TaMo₄N₅ (tantalum molybdenum nitride) [Amm2] by OFR2 → average volume per atom 10.2 A^3/atom
NaTlSeTe [I2₁2₁2₁] by DFT (r2SCAN) → minimum optical phonon frequency ω_min at the Γ point (imaginary modes negative) 32.08 cm^-1